Computed values

| Crystal | Space group | System | Method | Remark | Result |
|---|---|---|---|---|---|
| AlCNi₃ | Pm3̄m | on the lattice of MgCNi3 | DFT (PBEsol) | - | density of states within about 0.2 eV of the Fermi level 0.450 states/eV per atom; largest spin moment on one atom 0.000 μB |
| NbMo | Cmmm | - | DFT (PBE) | - | density of states within about 0.2 eV of the Fermi level 0.636 states/eV per atom; mean Fermi velocity 7.539 10⁵ m/s |
| TiVS2Se2 | - | sheet | DFT (PBEsol) | - | density of states within about 0.2 eV of the Fermi level 0.573 states/eV per atom; spin polarisation near the Fermi level 11.85 % |
| PtCrTi₂ | Fm3̄m | on the lattice of Ti2MoPt | DFT (PBEsol) | doubtful | density of states within about 0.2 eV of the Fermi level 0.356 states/eV per atom |
| rock-salt scandium monoselenide | Fm3̄m | - | DFT (PBE) | - | density of states within about 0.2 eV of the Fermi level 0.640 states/eV per atom; mean Fermi velocity 6.268 10⁵ m/s; shear modulus (Hill average) 38.79 GPa; Young's modulus (Hill average) 100.6 GPa; elastic constant C11 196.1 GPa; elastic constant C12 25.39 GPa |
| α-nickel monosulfide | P6₃/mmc | +2.4% biaxial strain in the (11-20) plane, other dimensions held | DFT (r2SCAN) | - | density of states within about 0.2 eV of the Fermi level 0.623 states/eV per atom |
| bct tin | I4/mmm | started as I4/mmm | DFT (PBE) | - | density of states within about 0.2 eV of the Fermi level 0.549 states/eV per atom; energy relative to the β-tin structure 18.52 meV/atom |
| Ga₃Au | Pm3̄n | - | DFT (PBEsol) | doubtful | density of states within about 0.2 eV of the Fermi level 0.410 states/eV per atom |
| CoRh | R3̄m | - | DFT (r2SCAN) | - | density of states within about 0.2 eV of the Fermi level 1.029 states/eV per atom; mean Fermi velocity 4.235 10⁵ m/s; spin polarisation near the Fermi level -62.13 %; largest spin moment on one atom 2.115 μB |
| VWO5 | I4mm | - | DFT (PBEsol) | - | density of states within about 0.2 eV of the Fermi level 0.313 states/eV per atom |
| AlAuTeSe | P4/nmm | -1% biaxial strain in the (001) plane | rev-vdW-DF2 | - | density of states within about 0.2 eV of the Fermi level 0.230 states/eV per atom; energy relative to the unstrained cell 2.387 meV/atom; mean in-plane stress, positive in tension -1.523 GPa |
| Ba4BiSb | I4mm | -2% biaxial strain in the (001) plane | DFT (r2SCAN) | doubtful | density of states within about 0.2 eV of the Fermi level 0.450 states/eV per atom |
| ZnMgTe₂ | P4/mmm | - | DFT (r2SCAN) | - | density of states within about 0.2 eV of the Fermi level 0.270 states/eV per atom; mean Fermi velocity 3.775 10⁵ m/s |
| AlInFe₄B₄ | Cmmm | - | AM05 | not the ground state | density of states within about 0.2 eV of the Fermi level 0.500 states/eV per atom; spin polarisation near the Fermi level -14.58 %; largest spin moment on one atom 1.284 μB |
| Ni₂ScSe₃F | P6̄m2 | - | DFT (PBEsol) | - | density of states within about 0.2 eV of the Fermi level 0.551 states/eV per atom |
| MoSi₃C₄ | P3m1 | - | DFT (r2SCAN) | - | density of states within about 0.2 eV of the Fermi level 0.217 states/eV per atom |
| C₃Si₅ | R3m | - | DFT (PBE) | - | density of states within about 0.2 eV of the Fermi level 0.199 states/eV per atom |
| diiron silicide (Fe₂Si) | P6₃/mmc | at 6 GPa | DFT (LDA) | - | density of states within about 0.2 eV of the Fermi level 1.287 states/eV per atom; spin polarisation near the Fermi level -34.19 %; largest spin moment on one atom 1.621 μB |
| TiHfSi₂ | P2₁/m | +2% biaxial strain in the (100) plane | DFT (PBE) | - | density of states within about 0.2 eV of the Fermi level 0.290 states/eV per atom; energy relative to the unstrained cell 11.27 meV/atom; mean in-plane stress, positive in tension 5.647 GPa |
| Cu₆TaTi | Pmm2 | +2.4% shear strain between [100] and [001] | DFT (PBEsol) | - | density of states within about 0.2 eV of the Fermi level 0.482 states/eV per atom; energy relative to the unstrained cell 1.033 meV/atom; shear stress 1.056 GPa |
| 4H-gold | P6₃/mmc | +0.75% uniaxial strain along [0001] | PW91 | doubtful: the k-mesh, or the interpolation on it, may be too coarse | density of states within about 0.2 eV of the Fermi level 0.293 states/eV per atom |
| Al₃Ta₂Sc₂ | P6/mmm | +1% biaxial strain in the (0001) plane, other dimensions held | DFT (PBEsol) | - | density of states within about 0.2 eV of the Fermi level 0.590 states/eV per atom; energy relative to the unstrained cell 3.129 meV/atom; mean in-plane stress, positive in tension 2.941 GPa |
| InAlCO | P3m1 | +1.2% biaxial strain in the (0001) plane | DFT (PBEsol) | doubtful: the average over energy may be far from the value at the Fermi level itself, and can even change the other way | density of states within about 0.2 eV of the Fermi level 0.140 states/eV per atom |
| Re₃S₄Se₂ | - | two-dimensional (2D) nanosheet | DFT (PBEsol) | - | density of states within about 0.2 eV of the Fermi level 0.424 states/eV per atom |
| BiPb | C2/m | +1.6% biaxial strain in the (001) plane, other dimensions held | DFT (PBE) | - | density of states within about 0.2 eV of the Fermi level 0.556 states/eV per atom; energy relative to the unstrained cell 4.403 meV/atom; mean in-plane stress, positive in tension 1.192 GPa |
| MnCrGe2 | Fm-3m | - | DFT (LDA) | - | density of states within about 0.2 eV of the Fermi level 0.842 states/eV per atom; mean Fermi velocity 3.013 10⁵ m/s; spin polarisation near the Fermi level -22.42 %; elastic constant C11 260.5 GPa; elastic constant C12 155.8 GPa; elastic constant C44 23.39 GPa |
| B2 NbRu | Pm3̄m | - | DFT (PBEsol) | - | density of states within about 0.2 eV of the Fermi level 1.541 states/eV per atom; mean Fermi velocity 3.438 10⁵ m/s |
| HfSi₄CGe₄ | R3m | at 2.5 GPa | DFT (PBEsol) | - | density of states within about 0.2 eV of the Fermi level 0.414 states/eV per atom |
| NbGa3 | I4/mmm | - | DFT (LDA) | - | density of states within about 0.2 eV of the Fermi level 0.154 states/eV per atom |
| NiCoRuSi₆ | P3m1 | - | DFT (LDA) | - | density of states within about 0.2 eV of the Fermi level 0.387 states/eV per atom |
| Hf₂Ta₂CN₃ | P6̄m2 | on the lattice of Ta2Nb2CN3 | DFT (PBE) | doubtful | density of states within about 0.2 eV of the Fermi level 0.327 states/eV per atom |
| Ag2AuNbO4 | P-6m2 | - | DFT (PBE) | doubtful: the k-mesh, or the interpolation on it, may be too coarse | density of states within about 0.2 eV of the Fermi level 0.163 states/eV per atom |